| Crystal | Space group | Case | Functional | Theoretical minimum direct energy gap [eV] |
|---|---|---|---|---|
| tetragonal lead titanate | - | - | HSE | 3.914 |
| Ba1 Hf2 O6 Sr1 | No. 44 | using the BaSrTi₂O₆ cell parameters | GGA-PBE | 4.103 |